Calculated properties

Crystal & Space group & Case & Method & Result \\
\hline
monoclinic YSc2InN4 & P2/m, no. 10 & - & DFT-PBE & lowest optical phonon at the zone centre (negative if imaginary) 108.6 cm⁻¹ \\
4H-zinc sulphide & P63mc, no. 186 & - & SevenNet-l3i5 (machine-learned potential) & lowest optical phonon at the zone centre (negative if imaginary) 55.33 cm⁻¹ \\
L12 ScGa3 & - & - & DFT (LDA) & lowest optical phonon at the zone centre (negative if imaginary) 138.0 cm⁻¹ \\
monoclinic Hg3ZnS2Se2 & Cm, no. 8 & - & Stillinger-Weber (force field) & lowest optical phonon at the zone centre (negative if imaginary) 53.29 cm⁻¹ \\
trigonal GaAl2As3 & P3m1, no. 156 & biaxially strained by -2.4% in the (0001) plane & DFT-PBEsol & lowest optical phonon at the zone centre (negative if imaginary) 56.06 cm⁻¹ \\
monoclinic NaP2BiSe6 & P21, no. 4 & - & PET-OMat-S (machine-learned potential) & lowest optical phonon at the zone centre (negative if imaginary) 26.30 cm⁻¹ \\
tetragonal CdHgTe2 & P-4m2, no. 115 & [100] axis strained uniaxially by -2% & PET-MAD-S 1.6 (machine-learned potential) & lowest optical phonon at the zone centre (negative if imaginary) 15.91 cm⁻¹ \\
tetragonal Ca2ZrRuO6 & P4/mmm, no. 123 & - & SevenNet-0 (machine-learned potential) & lowest optical phonon at the zone centre (negative if imaginary) -189.8 cm⁻¹ \\
tetragonal tungsten(VI) oxide & P4/nmm, no. 129 & biaxially strained by -1.5% in the (110) plane & DFT-PBEsol & lowest optical phonon at the zone centre (negative if imaginary) -218.1 cm⁻¹ \\
α-germanium telluride & R3m, no. 160 & - & DFT-PBE & lowest optical phonon at the zone centre (negative if imaginary) 91.11 cm⁻¹ \\
trigonal Li2RhGaO4 & P-3m1, no. 164 & - & MACE-MPA-0 (machine-learned potential) & lowest optical phonon at the zone centre (negative if imaginary) -167.4 cm⁻¹ \\
orthorhombic lanthanum borate & Pnma, no. 62 & pressurized to 3 GPa & SevenNet-0 (machine-learned potential) & lowest optical phonon at the zone centre (negative if imaginary) 91.01 cm⁻¹ \\
rhombohedral KNbO3 & R3m & -2.4% uniaxial strain along [11-20], other dimensions held & DFT-PBE & lowest optical phonon at the zone centre (negative if imaginary) 172.0 cm⁻¹ \\
orthorhombic SnGeO4 & Cmmm, no. 65 & biaxially strained by +2% in the (001) plane & rigid-ion Morse (force field) & lowest optical phonon at the zone centre (negative if imaginary) 169.8 cm⁻¹ \\
trigonal Mg6S3SeTe2 & P3m1, no. 156 & - & PET-OMat-S (machine-learned potential) & lowest optical phonon at the zone centre (negative if imaginary) 23.36 cm⁻¹ \\
hexagonal HfSiC2 & P63mc, no. 186 & - & DFT-PBEsol & lowest optical phonon at the zone centre (negative if imaginary) 17.63 cm⁻¹ \\
tetragonal niobium phosphide & I41md, no. 109 & biaxially strained by +0.8% in the (001) plane & DFT-PBEsol & lowest optical phonon at the zone centre (negative if imaginary) 183.1 cm⁻¹ \\
Sc2YInO6 & Cm & - & SevenNet-0 (machine-learned potential) & lowest optical phonon at the zone centre (negative if imaginary) 52.55 cm⁻¹ \\
CaY & Pm-3m & -3% uniaxial strain along [110], other dimensions held & PET-MAD-S 1.6 (machine-learned potential) & lowest optical phonon at the zone centre (negative if imaginary) 172.0 cm⁻¹ \\
TiTaRu2 & P4/mmm & - & DFT-PBEsol & lowest optical phonon at the zone centre (negative if imaginary) 129.7 cm⁻¹ \\
Mn3SeO6 & R3 & - & PET-OMat-S (machine-learned potential) & lowest optical phonon at the zone centre (negative if imaginary) 120.8 cm⁻¹ \\
tetragonal LiFeP & P4/nmm, no. 129 & [001] axis strained uniaxially by +3% & DFT-PBEsol & lowest optical phonon at the zone centre (negative if imaginary) 246.3 cm⁻¹ \\
monoclinic hafnium titanate & P21/c, no. 14 & [100] axis strained uniaxially by -1% & PET-MAD-S 1.6 (machine-learned potential) & lowest optical phonon at the zone centre (negative if imaginary) -146.4 cm⁻¹ \\
tetragonal La2BiF2Cl & P4mm, no. 99 & - & DFT-PBE & lowest optical phonon at the zone centre (negative if imaginary) 40.05 cm⁻¹ \\
tetragonal Ca2TiSnO6 & I4/m, no. 87 & - & rigid-ion Morse (force field) & lowest optical phonon at the zone centre (negative if imaginary) -124.4 cm⁻¹ \\
alpha2-trititanium aluminide & - & +3.6% [0001]/[1-100] shear strain & MEAM (force field) & lowest optical phonon at the zone centre (negative if imaginary) 130.5 cm⁻¹ \\
CdHgS2 & P-4m2 & - & Stillinger-Weber (force field) & lowest optical phonon at the zone centre (negative if imaginary) 102.5 cm⁻¹ \\
monoclinic Si5GeSb8 & Pm, no. 6 & - & PET-OMat-S (machine-learned potential) & lowest optical phonon at the zone centre (negative if imaginary) -47.28 cm⁻¹ \\
tetragonal hafnia & - & +2% strain along the [001] axis, no transverse cell relaxation & DFT-PBEsol & lowest optical phonon at the zone centre (negative if imaginary) 73.33 cm⁻¹ \\
LiAg2Sb & Fm-3m & - & MACE-MPA-0 (machine-learned potential) & lowest optical phonon at the zone centre (negative if imaginary) 75.46 cm⁻¹ \\
tetragonal TaNbS8 & P422, no. 89 & - & MACE-MPA-0 (machine-learned potential) & lowest optical phonon at the zone centre (negative if imaginary) 104.3 cm⁻¹ \\
monoclinic YAl2InN4 & P2/m, no. 10 & - & DFT-PBEsol & lowest optical phonon at the zone centre (negative if imaginary) 119.1 cm⁻¹; mean electronic relative permittivity 7.998; long-wavelength refractive index (mean over directions) 2.828 \\